First-principles data

3C-carborundum, interstitial oxygen (O_i), neutral charge state, defect density 1×10²⁰ cm⁻³ by r²SCAN + T-matrix and Boltzmann transport (remark: this method missed its lab check; rough, as an atom is too loosely held to be harmonic) -> average phonon-defect relaxation rate 1/τ at 2 THz, force-constant change only 600 ns⁻¹, average phonon-defect relaxation rate 1/τ at 3 THz, force-constant change only 22 ns⁻¹, average phonon-defect relaxation rate 1/τ at 4 THz, force-constant change only 15 ns⁻¹, average phonon-defect relaxation rate 1/τ at 6 THz, force-constant change only 49 ns⁻¹, average phonon-defect relaxation rate 1/τ at 8 THz, force-constant change only 84 ns⁻¹, average phonon-defect relaxation rate 1/τ at 12 THz, force-constant change only 54 ns⁻¹